We ran r2SCAN on Zr₄N (zirconium nitride) in Cmce, No. 64 and found that its volume is 20 Å³/atom.
When intermetallic Ni₃AuSn₂ in P6/mmm, No. 191 (P6/mmm site ordering, fraction of unlike pairs = 33%) is calculated with r2SCAN, the volume is 17 Å³/atom.
We ran HSE06 on intermetallic ZrTi₂MoZn₂ in Cmmm, No. 65 (+3% [001] uniaxial strain) and found that its volume is 17 Å³/atom.
We ran PET-MAD-S 1.6 (machine-learned potential) on Zr4ZnCdC2 in P-6m2 and found that its volume is 18 Å³/atom.
We ran r2SCAN on Mo₂AlN (molybdenum aluminum nitride) in P6₃/mmc, No. 194 ((112̄0) biaxial strain, ε = +2%) and found that its volume is 13 Å³/atom.
When intermetallic Mo₃Pt₅ in P4/mmm, No. 123 is calculated with r²SCAN+rVV10, the volume is 15 Å³/atom.
We ran r2SCAN on Bi₂TeO₆ in Aea2, No. 41 and found that its volume is 13 Å³/atom.
We ran MACE-MPA-0 (machine-learned potential) on ordered Ba₀.₅Sr₀.₅ZrO₃ in R3m, No. 160 (P = 10 GPa) and found that its volume is 14 Å³/atom.